Computed values

BaSrTi2O6 [R3m] | rigid-ion Morse (force field) (remark: doubtful: the cell and its end members may not have kept one structure) | energy of mixing from BaTiO3 and SrTiO3 in the R3m structure: 5.879 meV/atom